crystal	case	method	remark	result
*CH3NH2 → *CH3NH + *H on the Si/Ti-terminated Ti5Si3(0001) facet	-	harmonic transition-state theory on r²SCAN+rVV10//rev-vdW-DF2	the same calculation in rev-vdW-DF2 missed its lab check on barriers; run without spin, with rev-vdW-DF2's change with spin added; the program warned about an electronic state	log10 of the forward rate constant in s⁻¹ at 200 °C 6.8; log10 of the forward rate constant in s⁻¹ at 300 °C 7.8; log10 of the forward rate constant in s⁻¹ at 400 °C 8.5; 300 °C reverse rate constant per site at unit coverages, log10(k/s⁻¹) -9.1; log10 of the reactive sticking coefficient at 300 °C 0.0
Mo(110)/wz-Al0.67Sc0.33N(0001)/Mo(110) heterostructure under short-circuit conditions	8 cation planes thick, ordered alloy with zigzag chains of the rarer cation, bcc Mo strained to fit the film, abrupt single-domain model, polarized from bottom to top, with one N vacancy in the outermost layer at the top interface, one per 83 Å², neutral cell, planes counted from the interface that the polarization points away from	r²SCAN+rVV10	not checked against measurements	layer-averaged cation Bader charge (cation layer 1) 2.18 e; layer-averaged cation Bader charge (cation layer 2) 2.23 e; layer-averaged cation Bader charge (cation layer 3) 2.23 e; layer-averaged cation Bader charge (cation layer 4) 2.23 e; layer-averaged cation Bader charge (cation layer 5) 2.23 e; layer-averaged cation Bader charge (cation layer 6) 2.22 e